1. Hf₃Se(110) slab in Cmcm, No. 63, 10.1 Å thick film: PET-OMat-S (machine-learned potential) specific surface energy 1.50 J m⁻²
2. Zr2PdZn2 in P4/mbm, (101) surface, 10.0 Å film: vdW-DF-C09 (remark: doubtful: it includes the strain energy of another functional's geometry) specific surface energy 2.26 J m⁻²
3. Ba₂YS₃(010) slab in C2/m, No. 12, 18.9 Å thick film: DFT-PBEsol specific surface energy 0.95 J m⁻²
4. BaMnP₂S₈(10-10) slab in P-3, No. 147, 10.0 Å thick film: DFT-HSE06 (remark: doubtful: it includes the strain energy of another functional's geometry) specific surface energy 0.28 J m⁻²
5. Ti₅Se₄(110) slab in I4/m, No. 87, 13.6 Å thick film: DFT-r2SCAN specific surface energy 0.57 J m⁻²
6. LaAs2 in P21/c, (010) surface, 6.8 Å film: DFT-r2SCAN specific surface energy 0.68 J m⁻²
7. Ta2Fe3Ga in P63/mmc, (10-10) surface, 8.3 Å film: DFT-HSE06 (remark: doubtful: it includes the strain energy of another functional's geometry) specific surface energy 2.43 J m⁻²
8. NaAlSe₂(100) slab in I4/mcm, No. 140, 15.1 Å thick film: DFT-r2SCAN specific surface energy 0.19 J m⁻²
9. Mn₂TiSe₄(010) slab in Cm, No. 8, 8.7 Å thick film: HISS (remark: doubtful: it includes the strain energy of another functional's geometry) specific surface energy 0.36 J m⁻²
10. LaZnSi in I-4m2, (100) surface, 4.2 Å film: r²SCAN+SOC (remark: doubtful: it includes the strain energy of another functional's geometry) specific surface energy 1.20 J m⁻²
11. SrNiGe₃(100) slab in I4mm, No. 107, 8.7 Å thick film: rev-vdW-DF2 (remark: doubtful: it includes the strain energy of another functional's geometry) specific surface energy 0.93 J m⁻²
12. NiCo₂Se₄(010) slab in C2/m, No. 12, 5.3 Å thick film: PET-OMat-S (machine-learned potential) specific surface energy 0.48 J m⁻²
13. CuTiGe in I4/mmm, (001) surface, 13.0 Å film: DFT (LDA) specific surface energy 1.87 J m⁻²
14. La₃InGe(110) slab in Fmmm, No. 69, 11.6 Å thick film: DFT-PBEsol specific surface energy 1.14 J m⁻²
15. Mg₂CdO₃(010) slab in Cc, No. 9, 5.0 Å thick film: MACE-MPA-0 (machine-learned potential) specific surface energy 1.06 J m⁻²
16. Ca3Mg4Sc in P4/mmm, (110) surface, 13.4 Å film: DFT-HSE06 (remark: doubtful: it includes the strain energy of another functional's geometry) specific surface energy 0.68 J m⁻²
17. Mn2AuN in R-3m, (11-20) surface, 8.6 Å film: WC (remark: doubtful: it includes the strain energy of another functional's geometry) specific surface energy 2.03 J m⁻²
18. Cd₂ZnS₂Te(010) slab in Imm2, No. 44, 8.4 Å thick film: PET-MAD-S 1.6 (machine-learned potential) specific surface energy 0.38 J m⁻²
19. HfTiTaPd(110) slab in P4mm, No. 99, 6.8 Å thick film: DFT-PBEsol specific surface energy 2.25 J m⁻²
20. BaH₄O₂Br₂(001) slab in C2/c, No. 15, 7.6 Å thick film: HSE12s (remark: doubtful: it includes the strain energy of another functional's geometry) specific surface energy 0.15 J m⁻²
21. Ir₅CuAl₄(110) slab in P4/mmm, No. 123, 8.4 Å thick film: HISS (remark: doubtful: it includes the strain energy of another functional's geometry) specific surface energy 2.67 J m⁻²
22. TaRuCoZn(110) slab in F-43m, No. 216, 8.5 Å thick film: DFT-PBEsol specific surface energy 2.64 J m⁻²
23. WPtAu(001) slab in P4/nmm, No. 129, 12.3 Å thick film: vdW-DF3-opt2 (remark: doubtful: it includes the strain energy of another functional's geometry) specific surface energy 1.05 J m⁻²
24. Hf₂Ru(110) slab in P4/mmm, No. 123, 6.8 Å thick film: DFT-PBEsol specific surface energy 2.13 J m⁻²